Calculated properties

We ran r2SCAN+rVV10 on the reaction O-H* + O-SnMe(NMe2)2* → (O)2SnMe(NMe2)* + HNMe2 (later ligand exchange; following O-H* + SnMe(NMe2)3 → O-SnMe(NMe2)2* + HNMe2; the grafted Sn is bonded to one O of the surface) on amorphous SiO2 with 4.1 OH per nm² (1.45 nm² cell) (remark: one patch of a glass that a learned potential made) and found that its TS bond length of the new H-N bond is 1.29 Å, its TS bond length of the new Sn-O bond is 3.34 Å, its saddle-point distance R(O···H) of the bond broken in the reaction is 1.20 Å, its saddle-point distance R(Sn···N) of the bond broken in the reaction is 2.11 Å and its lower limit for the imaginary reaction-coordinate frequency of the activated complex is 355 cm-1.
We ran r2SCAN+rVV10 on the reaction N-H* + TiCp(NMe2)3 → N-Ti(C5H5)(NMe2)2* + HNMe2 (first ligand exchange) on β-Si3N4(0001) with 6.0 NH2 and 6.0 NH per nm² (1.50 nm² cell) and found that its TS bond length of the new H-N bond is 1.15 Å, its TS bond length of the new Ti-N bond is 2.86 Å, its saddle-point distance R(N···H) of the bond broken in the reaction is 1.55 Å and its saddle-point distance R(Ti···N) of the bond broken in the reaction is 2.19 Å.
When the reaction O-H* + Ti(NMe2)4 → O-Ti(NMe2)3* + HNMe2 (first ligand exchange) on hydroxylated m-ZrO2(-111) surface bearing 2.3 terminal and 2.3 bridging OH plus 2.3 H2O per nm² (1.33 nm² cell) is calculated with r2SCAN+rVV10, the d(H–N) at the TS (bond formed) is 1.27 Å, the d(Ti–O) at the TS (bond formed) is 3.39 Å, the R(O-H) in the transition-state geometry, bond broken is 1.22 Å, the R(Ti-N) in the transition-state geometry, bond broken is 2.06 Å and the lower bound on the size of the imaginary frequency along the reaction coordinate at the TS is 543 cm-1.